Relaxed structures from a DFT study of a Ge vacancy near the interface of pseudomorphic Si on Si0.75Ge0.25(001)

They can include metastable forms and reference structures, such as a clean host or a free molecule. Learned potentials proposed many of the starting structures, and made any amorphous part.

A periodic cell (Ge29Si210, charge -4), relaxed in r2SCAN:
239
Lattice="12.287 0 0 0 12.287 0 0 0 32.6992" pbc="T T T"
Si 7.986 0.618 0.698
Si 11.667 1.891 0.706
Si 3.062 3.078 0.724
Si 6.735 4.343 0.703
Ge 10.434 5.543 0.729
Si 1.839 6.763 0.724
Si 5.514 8.015 0.72
Ge 9.2 9.236 0.726
Ge 0.63 10.42 0.704
Si 4.303 11.689 0.727
Ge 0.006 0.046 2.097
Si 3.687 1.245 2.088
Ge 7.373 2.483 2.089
Si 11.068 3.689 2.118
Si 2.422 4.915 2.072
Si 6.154 6.184 2.065
Si 9.83 7.397 2.133
Si 1.232 8.576 2.122
Si 4.89 9.848 2.098
Si 8.544 11.098 2.097
Ge 4.277 5.581 3.448
Si 7.971 6.804 3.444
Si 1.874 0.644 3.472
Si 5.511 1.843 3.463
Si 9.242 3.086 3.48
Si 0.602 4.349 3.47
Si 11.674 7.997 3.487
Si 3.053 9.252 3.477
Si 6.722 10.477 3.465
Ge 10.392 11.704 3.502
Si 6.132 0.033 4.837
Si 7.349 8.629 4.793
Si 11.06 9.831 4.834
Si 2.472 11.11 4.832
Si 9.8 1.285 4.893
Ge 1.212 2.487 4.871
Ge 4.905 3.69 4.876
Ge 8.598 4.952 4.85
Si 12.284 6.172 4.867
Si 3.633 7.424 4.85
Si 7.947 0.686 6.215
Si 10.463 5.553 6.246
Si 1.829 6.801 6.24
Ge 5.517 8.005 6.212
Ge 9.2 9.213 6.203
Ge 0.603 10.508 6.231
Si 4.287 11.765 6.198
Si 11.63 1.878 6.267
Si 3.049 3.117 6.282
Si 6.756 4.33 6.261
Si 3.679 1.277 7.612
Si 7.353 2.499 7.61
Si 11.042 3.719 7.622
Si 2.442 4.966 7.614
Si 6.123 6.148 7.615
Si 9.796 7.359 7.6
Si 1.218 8.643 7.602
Ge 4.916 9.931 7.607
Ge 8.593 11.128 7.618
Si 12.254 0.071 7.654
Si 1.836 0.676 8.973
Si 5.512 1.92 8.974
Si 9.194 3.098 8.977
Si 0.603 4.344 8.972
Si 4.291 5.539 8.977
Si 7.966 6.758 8.953
Ge 11.639 8.039 8.981
Ge 3.034 9.319 9.03
Si 6.751 10.524 9.014
Si 10.425 11.75 9.041
Si 1.248 2.512 10.318
Si 8.548 4.928 10.315
Si 0.009 6.175 10.341
Ge 7.368 8.635 10.345
Ge 6.15 0.101 10.405
Si 9.743 1.287 10.403
Si 4.897 3.725 10.371
Ge 3.687 7.392 10.384
Si 11.031 9.901 10.387
Si 2.427 11.199 10.425
Ge 11.682 1.843 11.691
Si 3.045 3.104 11.723
Si 6.755 4.339 11.721
Ge 10.405 5.591 11.685
Si 1.81 6.77 11.736
Si 0.604 10.476 11.725
Si 5.541 8.021 11.765
Si 9.193 9.309 11.753
Si 7.92 0.785 11.877
Ge 4.266 11.882 11.88
Ge 11.057 3.716 13.113
Si 2.482 4.948 13.063
Si 6.12 6.162 13.079
Si 9.766 7.441 13.078
Si 1.249 8.629 13.056
Ge 4.921 9.885 13.145
Si 8.552 11.147 13.117
Si 12.28 12.272 13.101
Si 3.729 1.515 13.344
Si 7.161 2.617 13.295
Si 1.847 0.578 14.42
Si 9.157 3.139 14.429
Si 0.679 4.28 14.427
Si 4.395 5.255 14.42
Si 7.954 6.799 14.445
Ge 11.662 8.021 14.425
Si 10.429 11.689 14.441
Si 3.074 9.128 14.474
Si 6.732 10.625 14.539
Si 5.188 2.821 15.141
Si 3.749 7.204 15.734
Si 6.03 0.28 15.813
Ge 9.77 1.256 15.814
Ge 1.24 2.406 15.834
Si 8.59 4.944 15.813
Ge 0.036 6.11 15.816
Si 7.353 8.672 15.789
Si 11.043 9.867 15.819
Si 2.476 11.017 15.793
Si 6.688 4.084 16.926
Si 3.299 2.936 16.951
Si 5.541 7.915 17.114
Si 0.631 10.425 17.148
Si 7.922 0.565 17.189
Si 11.651 1.823 17.191
Si 10.437 5.499 17.167
Si 1.934 6.698 17.154
Si 9.213 9.197 17.156
Si 4.327 11.625 17.151
Si 2.568 4.776 18.385
Si 6.147 5.983 18.357
Si 3.688 1.178 18.486
Si 7.392 2.443 18.491
Si 11.063 3.664 18.526
Si 9.838 7.344 18.499
Si 1.261 8.555 18.481
Si 4.918 9.758 18.477
Si 8.601 11.024 18.515
Si 0.005 12.257 18.517
Si 5.542 1.802 19.831
Si 0.69 4.249 19.79
Si 4.334 5.465 19.796
Si 7.964 6.67 19.78
Si 11.698 7.947 19.837
Si 3.087 9.174 19.849
Si 6.754 10.386 19.844
Si 1.859 0.583 19.855
Si 9.221 3.038 19.866
Si 10.451 11.631 19.861
Si 9.841 1.193 21.211
Si 1.243 2.426 21.198
Si 4.932 3.644 21.188
Si 8.611 4.883 21.197
Si 0.045 6.09 21.166
Si 3.706 7.31 21.169
Si 7.369 8.524 21.166
Si 11.078 9.784 21.201
Si 2.47 11.021 21.202
Si 6.152 12.247 21.19
Si 3.088 3.045 22.549
Si 10.473 5.496 22.53
Si 1.866 6.72 22.54
Si 5.535 7.94 22.54
Si 9.218 9.159 22.53
Si 7.993 0.573 22.552
Si 11.687 1.816 22.556
Si 6.768 4.266 22.551
Si 0.628 10.41 22.559
Si 4.313 11.642 22.553
Si 3.697 1.201 23.906
Si 7.381 2.423 23.906
Si 11.068 3.66 23.905
Si 2.469 4.884 23.907
Si 6.153 6.109 23.907
Si 9.85 7.334 23.897
Si 1.246 8.564 23.903
Si 4.926 9.792 23.897
Si 8.61 11.011 23.894
Si 0.013 12.259 23.909
Si 1.853 0.595 25.265
Si 5.537 1.82 25.264
Si 9.223 3.048 25.26
Si 0.623 4.282 25.263
Si 4.309 5.506 25.264
Si 8.001 6.73 25.256
Si 11.685 7.963 25.259
Si 3.084 9.192 25.26
Si 6.767 10.414 25.257
Si 10.45 11.645 25.256
Si 9.835 1.205 26.616
Si 1.235 2.441 26.62
Si 4.921 3.664 26.619
Si 8.605 4.889 26.618
Si 0.006 6.124 26.621
Si 3.694 7.353 26.618
Si 7.385 8.575 26.615
Si 11.069 9.809 26.616
Si 2.467 11.039 26.616
Si 6.15 12.261 26.614
Si 7.988 0.602 27.973
Si 11.676 1.834 27.975
Si 3.077 3.064 27.977
Si 6.759 4.287 27.977
Si 10.446 5.514 27.974
Si 1.849 6.751 27.975
Si 5.537 7.972 27.971
Si 9.222 9.206 27.974
Si 0.622 10.435 27.973
Si 4.305 11.662 27.976
Si 3.69 1.223 29.335
Si 7.369 2.444 29.334
Si 11.059 3.678 29.339
Si 2.461 4.911 29.332
Si 6.139 6.131 29.332
Si 9.826 7.36 29.328
Si 1.235 8.597 29.332
Si 4.921 9.817 29.326
Si 8.604 11.052 29.333
Si 0.007 12.282 29.331
Si 1.846 0.618 30.692
Si 5.525 1.847 30.701
Si 9.208 3.071 30.692
Si 0.62 4.306 30.691
Si 4.296 5.534 30.699
Si 7.976 6.761 30.684
Si 11.671 7.984 30.677
Si 3.081 9.213 30.689
Si 6.755 10.448 30.686
Si 10.448 11.684 30.686
Si 8.57 4.917 32.034
Si 0.017 6.158 32.041
Si 7.339 8.599 32.037
Si 11.053 9.83 32.014
Si 2.494 11.067 32.035
Si 6.141 0.001 32.053
Si 9.832 1.236 32.054
Si 1.23 2.466 32.05
Si 4.9 3.692 32.059
Si 3.68 7.377 32.064

A periodic cell (Ge29Si210, charge -3, net moment 1 μB), relaxed in r2SCAN:
239
Lattice="12.287 0 0 0 12.287 0 0 0 32.6992" pbc="T T T"
Si 7.99 0.607 0.695
Si 11.672 1.875 0.7
Si 3.067 3.062 0.718
Si 6.741 4.328 0.698
Ge 10.44 5.528 0.722
Si 1.847 6.748 0.716
Si 5.522 8 0.713
Ge 9.206 9.223 0.721
Ge 0.635 10.408 0.698
Si 4.309 11.675 0.723
Ge 0.015 0.03 2.088
Si 3.694 1.229 2.082
Ge 7.379 2.468 2.085
Si 11.072 3.67 2.107
Si 2.429 4.897 2.061
Si 6.162 6.167 2.056
Si 9.84 7.38 2.121
Si 1.243 8.56 2.109
Si 4.904 9.831 2.088
Si 8.553 11.084 2.09
Ge 4.287 5.55 3.434
Si 7.984 6.777 3.431
Si 1.883 0.619 3.463
Si 5.521 1.817 3.457
Si 9.25 3.062 3.473
Si 0.609 4.319 3.454
Si 11.688 7.972 3.469
Si 3.07 9.224 3.46
Si 6.735 10.453 3.456
Ge 10.405 11.68 3.492
Si 6.145 0.006 4.828
Ge 8.613 4.929 4.842
Si 0.005 6.14 4.843
Si 3.645 7.39 4.829
Si 7.367 8.601 4.778
Si 11.08 9.804 4.815
Si 2.492 11.078 4.812
Si 9.813 1.26 4.882
Ge 1.222 2.461 4.857
Ge 4.917 3.663 4.866
Si 7.964 0.649 6.205
Si 6.772 4.296 6.246
Si 10.481 5.522 6.234
Si 1.837 6.753 6.207
Ge 5.532 7.962 6.183
Ge 9.226 9.171 6.182
Ge 0.63 10.466 6.205
Si 4.301 11.727 6.184
Si 11.644 1.848 6.254
Si 3.06 3.082 6.267
Si 0.002 0.031 7.618
Si 3.692 1.242 7.595
Si 7.373 2.465 7.595
Si 11.063 3.691 7.614
Si 2.451 4.931 7.595
Si 6.141 6.117 7.596
Si 9.816 7.324 7.593
Si 1.224 8.584 7.566
Ge 4.927 9.878 7.574
Ge 8.621 11.079 7.588
Si 5.53 1.874 8.949
Si 4.303 5.504 8.946
Si 7.983 6.714 8.939
Si 1.851 0.643 8.96
Si 9.216 3.063 8.964
Si 0.626 4.306 8.971
Ge 11.664 7.994 8.979
Ge 3.037 9.243 8.979
Si 6.773 10.452 8.964
Si 10.473 11.693 8.99
Ge 6.182 0.022 10.33
Si 9.813 1.225 10.333
Si 1.282 2.482 10.331
Si 4.911 3.695 10.33
Si 8.552 4.888 10.312
Si 0.026 6.129 10.35
Ge 7.38 8.583 10.335
Si 2.424 11.112 10.348
Ge 3.699 7.342 10.368
Si 11.055 9.866 10.376
Si 7.998 0.693 11.749
Ge 11.7 1.819 11.69
Si 3.112 3.042 11.725
Si 6.755 4.253 11.706
Ge 10.407 5.55 11.683
Si 1.835 6.725 11.745
Si 9.213 9.268 11.735
Si 0.626 10.454 11.718
Ge 4.271 11.757 11.745
Si 5.551 7.949 11.758
Si 7.083 2.388 13.124
Ge 10.989 3.667 13.127
Si 2.482 4.882 13.077
Si 6.137 6.088 13.082
Si 9.775 7.409 13.067
Si 1.263 8.606 13.053
Ge 4.946 9.838 13.111
Si 8.591 11.114 13.084
Si 0.074 12.276 13.11
Si 3.957 1.372 13.19
Si 1.993 0.622 14.382
Si 9.016 3.057 14.389
Si 0.637 4.27 14.423
Si 7.954 6.778 14.441
Ge 11.661 8.02 14.418
Si 10.465 11.691 14.419
Si 4.338 5.391 14.473
Si 3.074 9.178 14.466
Si 6.755 10.597 14.508
Si 6.036 0.249 15.74
Si 4.991 3.432 15.724
Ge 9.765 1.248 15.796
Ge 1.267 2.421 15.809
Si 8.555 4.911 15.787
Ge 0.015 6.113 15.815
Si 3.713 7.302 15.778
Si 7.355 8.661 15.775
Si 11.046 9.875 15.811
Si 2.485 11.06 15.788
Si 6.71 4.273 17.126
Si 5.532 7.987 17.137
Si 9.202 9.224 17.148
Si 0.626 10.462 17.138
Si 4.332 11.681 17.137
Si 7.894 0.593 17.157
Si 11.655 1.843 17.165
Si 3.149 3.074 17.157
Si 10.402 5.501 17.153
Si 1.888 6.75 17.175
Si 12.278 0 18.51
Si 3.682 1.214 18.511
Si 7.371 2.46 18.507
Si 11.049 3.68 18.518
Si 2.475 4.894 18.514
Si 6.144 6.131 18.485
Si 9.82 7.368 18.492
Si 1.238 8.607 18.494
Si 4.906 9.828 18.494
Si 8.581 11.062 18.507
Si 11.673 7.982 19.84
Si 1.839 0.615 19.862
Si 5.528 1.838 19.859
Si 9.207 3.064 19.867
Si 0.616 4.301 19.858
Si 4.308 5.53 19.861
Si 7.978 6.755 19.851
Si 3.074 9.214 19.86
Si 6.748 10.431 19.858
Si 10.434 11.662 19.857
Si 9.828 1.22 21.215
Si 1.222 2.456 21.214
Si 4.915 3.682 21.213
Si 8.599 4.915 21.211
Si 12.285 6.144 21.207
Si 3.683 7.369 21.214
Si 7.368 8.594 21.213
Si 11.058 9.821 21.207
Si 2.454 11.056 21.213
Si 6.143 12.281 21.211
Si 7.985 0.606 22.567
Si 11.669 1.84 22.568
Si 3.069 3.072 22.564
Si 6.757 4.298 22.567
Si 10.442 5.53 22.564
Si 1.84 6.755 22.566
Si 5.526 7.983 22.567
Si 9.214 9.21 22.564
Si 0.612 10.437 22.565
Si 4.299 11.672 22.564
Si 3.684 1.228 23.918
Si 7.372 2.453 23.918
Si 11.055 3.685 23.919
Si 2.452 4.912 23.92
Si 6.141 6.14 23.921
Si 9.828 7.37 23.921
Si 1.228 8.597 23.922
Si 4.914 9.828 23.919
Si 8.603 11.053 23.921
Si 12.286 12.283 23.919
Si 1.842 0.614 25.273
Si 5.528 1.841 25.271
Si 9.213 3.069 25.274
Si 0.611 4.299 25.275
Si 4.297 5.527 25.272
Si 7.985 6.754 25.275
Si 11.671 7.985 25.276
Si 3.072 9.215 25.273
Si 6.757 10.441 25.273
Si 10.444 11.671 25.276
Si 9.83 1.228 26.631
Si 1.227 2.457 26.629
Si 4.913 3.683 26.625
Si 8.597 4.909 26.629
Si 12.284 6.142 26.63
Si 3.685 7.371 26.625
Si 7.373 8.598 26.628
Si 11.058 9.829 26.63
Si 2.458 11.059 26.626
Si 6.142 12.284 26.626
Si 7.983 0.613 27.981
Si 11.673 1.845 27.985
Si 3.073 3.072 27.981
Si 6.753 4.296 27.982
Si 10.44 5.524 27.982
Si 1.843 6.76 27.98
Si 5.529 7.982 27.978
Si 9.214 9.216 27.983
Si 0.616 10.445 27.981
Si 4.298 11.673 27.983
Si 0.004 0.002 29.335
Si 3.686 1.231 29.339
Si 7.366 2.453 29.339
Si 11.057 3.686 29.344
Si 2.459 4.918 29.334
Si 6.136 6.139 29.335
Si 9.824 7.368 29.332
Si 1.232 8.604 29.335
Si 4.917 9.826 29.329
Si 8.6 11.061 29.338
Si 1.846 0.616 30.694
Si 5.525 1.844 30.701
Si 9.208 3.069 30.693
Si 0.621 4.305 30.691
Si 4.296 5.531 30.698
Si 7.976 6.759 30.684
Si 11.671 7.982 30.678
Si 3.081 9.211 30.689
Si 6.753 10.446 30.688
Si 10.447 11.681 30.686
Si 1.231 2.462 32.047
Si 8.573 4.912 32.032
Si 0.02 6.154 32.038
Si 7.343 8.595 32.035
Si 11.055 9.827 32.013
Si 2.497 11.063 32.034
Si 9.833 1.231 32.053
Si 4.903 3.688 32.057
Si 3.684 7.373 32.059
Si 6.144 12.285 32.052

A periodic cell (Ge29Si210, charge -3, net moment 1 μB), relaxed in r2SCAN:
239
Lattice="12.287 0 0 0 12.287 0 0 0 32.6992" pbc="T T T"
Si 7.986 0.618 0.698
Si 11.668 1.889 0.706
Si 3.062 3.077 0.724
Si 6.737 4.343 0.703
Ge 10.434 5.542 0.729
Si 1.84 6.762 0.724
Si 5.514 8.015 0.72
Ge 9.201 9.235 0.726
Ge 0.63 10.42 0.704
Si 4.304 11.688 0.726
Ge 0.008 0.045 2.097
Si 3.688 1.244 2.088
Ge 7.374 2.482 2.09
Si 11.069 3.688 2.118
Si 2.424 4.915 2.073
Si 6.155 6.184 2.066
Si 9.832 7.396 2.132
Si 1.234 8.577 2.121
Si 4.892 9.848 2.098
Si 8.546 11.097 2.096
Ge 4.279 5.579 3.449
Si 7.973 6.802 3.444
Si 1.875 0.643 3.472
Si 5.512 1.841 3.464
Si 9.242 3.085 3.48
Si 0.603 4.347 3.471
Si 11.676 7.996 3.486
Si 3.055 9.251 3.476
Si 6.723 10.476 3.464
Ge 10.394 11.702 3.502
Si 6.134 0.032 4.837
Si 3.636 7.424 4.85
Si 7.351 8.629 4.793
Si 11.062 9.831 4.834
Si 2.473 11.109 4.833
Si 9.802 1.284 4.893
Ge 1.214 2.486 4.871
Ge 4.907 3.689 4.876
Ge 8.601 4.952 4.851
Si 0 6.171 4.867
Si 7.948 0.685 6.216
Si 10.465 5.552 6.245
Si 1.832 6.8 6.239
Ge 5.519 8.005 6.212
Ge 9.201 9.212 6.203
Ge 0.603 10.507 6.231
Si 4.289 11.763 6.198
Si 11.632 1.876 6.266
Si 3.05 3.116 6.281
Si 6.758 4.329 6.259
Si 3.681 1.277 7.612
Si 7.355 2.498 7.611
Si 11.045 3.718 7.622
Si 2.445 4.966 7.614
Si 6.126 6.148 7.614
Si 9.798 7.359 7.599
Si 1.22 8.643 7.603
Ge 4.918 9.93 7.607
Ge 8.594 11.127 7.617
Si 12.256 0.07 7.654
Si 1.838 0.675 8.973
Si 5.513 1.918 8.974
Si 9.196 3.097 8.977
Si 0.605 4.343 8.973
Si 4.293 5.539 8.977
Si 7.969 6.758 8.953
Ge 11.641 8.038 8.981
Ge 3.035 9.318 9.03
Si 6.752 10.523 9.014
Si 10.426 11.749 9.041
Si 1.25 2.511 10.318
Si 8.551 4.928 10.315
Si 0.01 6.174 10.342
Ge 7.37 8.634 10.344
Ge 6.151 0.1 10.405
Si 9.744 1.287 10.403
Si 4.899 3.725 10.371
Ge 3.689 7.392 10.384
Si 11.033 9.901 10.387
Si 2.428 11.198 10.424
Ge 11.683 1.843 11.691
Si 3.047 3.103 11.723
Si 6.757 4.339 11.72
Ge 10.406 5.591 11.685
Si 1.811 6.769 11.736
Si 0.605 10.476 11.725
Si 5.542 8.021 11.764
Si 9.194 9.309 11.753
Si 7.92 0.784 11.877
Ge 4.267 11.881 11.879
Ge 11.058 3.716 13.113
Si 2.483 4.947 13.063
Si 6.121 6.162 13.079
Si 9.767 7.441 13.078
Si 1.249 8.629 13.056
Ge 4.921 9.884 13.144
Si 8.552 11.147 13.117
Si 12.28 12.272 13.101
Si 3.73 1.514 13.344
Si 7.162 2.617 13.294
Si 1.847 0.578 14.421
Si 9.158 3.139 14.429
Si 0.679 4.28 14.428
Si 4.396 5.254 14.42
Si 7.954 6.799 14.445
Ge 11.662 8.021 14.425
Si 10.429 11.689 14.442
Si 3.075 9.128 14.474
Si 6.731 10.626 14.538
Si 5.189 2.82 15.14
Si 3.749 7.204 15.734
Si 6.029 0.282 15.815
Ge 9.77 1.256 15.814
Ge 1.239 2.407 15.834
Si 8.589 4.944 15.813
Ge 0.035 6.11 15.816
Si 7.352 8.673 15.789
Si 11.043 9.867 15.819
Si 2.476 11.017 15.793
Si 6.687 4.084 16.925
Si 3.299 2.935 16.95
Si 5.54 7.915 17.114
Si 0.63 10.425 17.148
Si 7.921 0.566 17.189
Si 11.65 1.824 17.191
Si 10.436 5.5 17.167
Si 1.933 6.698 17.154
Si 9.212 9.197 17.156
Si 4.325 11.626 17.152
Si 2.568 4.777 18.384
Si 6.145 5.984 18.358
Si 3.686 1.179 18.487
Si 7.39 2.444 18.491
Si 11.062 3.664 18.526
Si 9.836 7.344 18.499
Si 1.259 8.555 18.481
Si 4.917 9.759 18.477
Si 8.6 11.025 18.515
Si 0.004 12.258 18.517
Si 5.54 1.803 19.831
Si 0.688 4.249 19.789
Si 4.332 5.466 19.796
Si 7.962 6.671 19.78
Si 11.696 7.947 19.837
Si 3.085 9.175 19.849
Si 6.753 10.387 19.844
Si 1.856 0.584 19.856
Si 9.219 3.039 19.866
Si 10.449 11.632 19.861
Si 9.839 1.194 21.211
Si 1.241 2.427 21.199
Si 4.93 3.645 21.189
Si 8.608 4.884 21.198
Si 0.044 6.091 21.165
Si 3.704 7.311 21.169
Si 7.368 8.525 21.165
Si 11.076 9.785 21.201
Si 2.468 11.022 21.202
Si 6.151 12.248 21.191
Si 3.085 3.046 22.55
Si 10.471 5.496 22.529
Si 1.864 6.721 22.54
Si 5.534 7.94 22.539
Si 9.216 9.16 22.53
Si 7.991 0.574 22.552
Si 11.684 1.817 22.556
Si 6.766 4.267 22.552
Si 0.626 10.41 22.559
Si 4.311 11.643 22.553
Si 3.694 1.202 23.906
Si 7.379 2.424 23.906
Si 11.066 3.661 23.906
Si 2.467 4.886 23.908
Si 6.151 6.11 23.907
Si 9.849 7.335 23.896
Si 1.244 8.565 23.903
Si 4.925 9.793 23.897
Si 8.608 11.012 23.895
Si 0.011 12.26 23.909
Si 1.851 0.596 25.265
Si 5.535 1.82 25.263
Si 9.22 3.049 25.261
Si 0.62 4.282 25.264
Si 4.307 5.507 25.265
Si 8 6.73 25.256
Si 11.683 7.963 25.259
Si 3.082 9.192 25.259
Si 6.764 10.414 25.257
Si 10.448 11.646 25.256
Si 9.834 1.206 26.616
Si 1.234 2.442 26.621
Si 4.92 3.665 26.619
Si 8.604 4.891 26.619
Si 0.005 6.125 26.622
Si 3.693 7.354 26.618
Si 7.384 8.576 26.614
Si 11.067 9.81 26.616
Si 2.466 11.04 26.616
Si 6.149 12.262 26.615
Si 7.987 0.602 27.973
Si 11.675 1.834 27.976
Si 3.076 3.064 27.977
Si 6.758 4.287 27.977
Si 10.444 5.514 27.975
Si 1.848 6.751 27.975
Si 5.537 7.972 27.97
Si 9.221 9.206 27.974
Si 0.621 10.435 27.972
Si 4.304 11.662 27.976
Si 3.689 1.224 29.335
Si 7.369 2.445 29.335
Si 11.059 3.678 29.339
Si 2.461 4.912 29.332
Si 6.138 6.132 29.332
Si 9.826 7.361 29.329
Si 1.235 8.597 29.332
Si 4.921 9.817 29.325
Si 8.604 11.053 29.333
Si 0.007 12.281 29.33
Si 1.845 0.618 30.692
Si 5.525 1.846 30.701
Si 9.208 3.07 30.692
Si 0.619 4.306 30.691
Si 4.295 5.533 30.699
Si 7.976 6.761 30.684
Si 11.671 7.984 30.677
Si 3.081 9.213 30.688
Si 6.755 10.447 30.686
Si 10.448 11.683 30.685
Si 8.571 4.917 32.035
Si 0.017 6.159 32.041
Si 7.34 8.599 32.038
Si 11.053 9.831 32.015
Si 2.494 11.067 32.035
Si 6.142 0.001 32.053
Si 9.833 1.236 32.055
Si 1.23 2.466 32.05
Si 4.901 3.692 32.06
Si 3.68 7.377 32.063

A periodic cell (Ge29Si210, charge -3, net moment 1 μB), relaxed in r2SCAN:
239
Lattice="12.287 0 0 0 12.287 0 0 0 32.6992" pbc="T T T"
Si 7.989 0.605 0.698
Si 11.671 1.874 0.702
Si 3.066 3.063 0.721
Si 6.742 4.329 0.701
Ge 10.44 5.529 0.727
Si 1.846 6.749 0.721
Si 5.521 8.001 0.719
Ge 9.205 9.222 0.726
Ge 0.635 10.406 0.703
Si 4.308 11.674 0.727
Ge 0.013 0.029 2.093
Si 3.693 1.229 2.086
Ge 7.379 2.467 2.089
Si 11.072 3.669 2.111
Si 2.43 4.898 2.068
Si 6.163 6.167 2.064
Si 9.84 7.38 2.13
Si 1.241 8.56 2.118
Si 4.9 9.831 2.097
Si 8.551 11.082 2.096
Ge 4.289 5.551 3.443
Si 7.985 6.776 3.443
Si 1.881 0.619 3.468
Si 5.52 1.817 3.461
Si 9.25 3.061 3.478
Si 0.609 4.317 3.461
Si 11.688 7.971 3.482
Si 3.066 9.224 3.473
Si 6.732 10.45 3.465
Ge 10.402 11.68 3.499
Si 6.143 0.007 4.835
Si 3.647 7.391 4.842
Si 7.363 8.599 4.792
Si 11.075 9.806 4.827
Si 2.485 11.081 4.825
Si 9.811 1.26 4.891
Ge 1.222 2.459 4.866
Ge 4.917 3.661 4.874
Ge 8.616 4.924 4.854
Si 0.006 6.135 4.855
Si 7.96 0.653 6.213
Si 1.84 6.747 6.219
Ge 5.531 7.962 6.205
Ge 9.221 9.174 6.196
Ge 0.62 10.475 6.223
Si 4.299 11.729 6.194
Si 11.642 1.847 6.265
Si 3.061 3.077 6.276
Si 6.771 4.292 6.256
Si 10.485 5.512 6.251
Si 12.279 0.041 7.646
Si 3.693 1.241 7.611
Si 7.37 2.464 7.611
Si 11.069 3.681 7.639
Si 2.455 4.92 7.61
Si 6.136 6.106 7.613
Si 9.814 7.32 7.598
Si 1.223 8.585 7.567
Ge 4.929 9.887 7.592
Ge 8.615 11.088 7.602
Si 7.982 6.713 8.947
Si 1.854 0.642 8.979
Si 5.529 1.873 8.971
Si 9.21 3.06 8.983
Si 0.641 4.288 8.998
Si 4.304 5.477 8.973
Ge 11.663 7.992 8.975
Ge 3.034 9.239 8.983
Si 6.771 10.477 8.989
Si 10.452 11.709 9.021
Si 8.555 4.891 10.325
Si 0.031 6.13 10.344
Ge 7.382 8.592 10.329
Ge 6.172 0.041 10.379
Si 9.775 1.237 10.386
Si 1.315 2.469 10.378
Si 4.916 3.671 10.38
Ge 3.695 7.332 10.361
Si 11.049 9.861 10.371
Si 2.417 11.102 10.358
Ge 11.699 1.816 11.698
Si 6.766 4.27 11.738
Ge 10.418 5.559 11.68
Si 1.836 6.717 11.741
Si 5.55 7.95 11.732
Si 9.211 9.271 11.73
Si 0.613 10.442 11.714
Si 7.949 0.734 11.846
Si 3.152 2.991 11.819
Ge 4.253 11.736 11.77
Si 1.256 8.597 13.049
Ge 11.049 3.692 13.119
Si 2.505 4.889 13.082
Si 6.15 6.125 13.07
Si 9.782 7.415 13.064
Ge 4.93 9.801 13.097
Si 8.571 11.101 13.091
Si 0.022 12.251 13.104
Si 3.898 1.244 13.33
Si 7.151 2.512 13.27
Si 1.898 0.575 14.404
Si 9.124 3.106 14.417
Si 0.67 4.286 14.429
Si 7.975 6.766 14.437
Ge 11.661 8.019 14.419
Si 10.437 11.674 14.424
Si 4.338 5.491 14.454
Si 3.054 9.189 14.461
Si 6.755 10.495 14.488
Si 5.97 0.142 15.594
Si 5.071 3.539 15.572
Ge 9.773 1.248 15.793
Ge 1.267 2.421 15.803
Si 8.6 4.933 15.803
Ge 0.029 6.122 15.818
Si 3.703 7.347 15.785
Si 7.367 8.615 15.782
Si 11.034 9.866 15.814
Si 2.444 11.04 15.801
Si 7.829 0.605 17.06
Si 3.222 3.065 17.055
Si 6.724 4.297 17.093
Si 5.533 7.988 17.14
Si 4.321 11.659 17.102
Si 11.66 1.843 17.168
Si 10.427 5.522 17.169
Si 1.896 6.752 17.178
Si 9.195 9.222 17.15
Si 0.605 10.443 17.152
Si 12.278 -0.001 18.508
Si 3.703 1.218 18.458
Si 7.354 2.459 18.456
Si 11.055 3.682 18.515
Si 2.509 4.867 18.463
Si 6.147 6.131 18.477
Si 9.827 7.379 18.504
Si 1.234 8.598 18.505
Si 4.905 9.832 18.484
Si 8.55 11.09 18.458
Si 1.856 0.623 19.83
Si 5.529 1.839 19.834
Si 9.194 3.057 19.836
Si 0.641 4.293 19.829
Si 4.312 5.523 19.844
Si 7.979 6.756 19.845
Si 6.747 10.44 19.842
Si 10.412 11.671 19.829
Si 11.675 7.984 19.852
Si 3.076 9.216 19.854
Si 6.142 0 21.196
Si 9.82 1.224 21.197
Si 1.233 2.454 21.196
Si 4.918 3.678 21.198
Si 8.596 4.906 21.194
Si 0.011 6.133 21.193
Si 3.685 7.365 21.199
Si 7.368 8.601 21.199
Si 11.047 9.834 21.193
Si 2.459 11.066 21.196
Si 11.671 1.84 22.546
Si 10.447 5.52 22.544
Si 0.61 10.449 22.546
Si 7.983 0.608 22.556
Si 3.073 3.072 22.553
Si 6.758 4.295 22.556
Si 1.844 6.755 22.556
Si 5.527 7.984 22.554
Si 9.212 9.213 22.555
Si 4.301 11.676 22.554
Si 12.284 0.001 23.908
Si 3.685 1.229 23.911
Si 7.373 2.452 23.912
Si 11.058 3.681 23.907
Si 2.456 4.912 23.911
Si 6.143 6.14 23.909
Si 9.831 7.365 23.903
Si 1.226 8.603 23.904
Si 4.913 9.829 23.907
Si 8.6 11.055 23.913
Si 1.841 0.616 25.265
Si 5.528 1.841 25.267
Si 9.216 3.067 25.266
Si 0.613 4.299 25.266
Si 4.3 5.528 25.265
Si 7.989 6.753 25.263
Si 11.671 7.986 25.262
Si 3.069 9.217 25.262
Si 6.756 10.441 25.266
Si 10.444 11.673 25.268
Si 9.83 1.228 26.626
Si 1.227 2.458 26.624
Si 4.914 3.684 26.62
Si 8.599 4.909 26.621
Si 12.285 6.143 26.621
Si 3.684 7.373 26.616
Si 7.374 8.597 26.619
Si 11.058 9.828 26.62
Si 2.456 11.06 26.619
Si 6.141 12.284 26.622
Si 7.983 0.613 27.978
Si 11.674 1.846 27.982
Si 3.073 3.074 27.978
Si 6.755 4.297 27.978
Si 10.441 5.525 27.976
Si 1.843 6.761 27.974
Si 5.529 7.983 27.971
Si 9.215 9.216 27.978
Si 0.615 10.445 27.975
Si 4.297 11.674 27.979
Si 0.004 0.001 29.333
Si 3.686 1.232 29.337
Si 7.366 2.454 29.337
Si 11.057 3.688 29.342
Si 2.459 4.919 29.331
Si 6.136 6.14 29.332
Si 9.824 7.368 29.329
Si 1.232 8.604 29.332
Si 4.917 9.825 29.326
Si 8.6 11.06 29.336
Si 1.845 0.616 30.694
Si 5.525 1.845 30.701
Si 9.209 3.07 30.692
Si 0.621 4.306 30.691
Si 4.296 5.532 30.698
Si 7.976 6.76 30.684
Si 11.671 7.982 30.677
Si 3.081 9.211 30.688
Si 6.753 10.446 30.688
Si 10.447 11.681 30.686
Si 1.231 2.462 32.049
Si 8.573 4.913 32.034
Si 0.02 6.155 32.041
Si 7.342 8.595 32.038
Si 11.055 9.826 32.015
Si 2.496 11.062 32.035
Si 9.833 1.23 32.053
Si 4.902 3.688 32.059
Si 3.684 7.373 32.062
Si 6.143 12.284 32.053
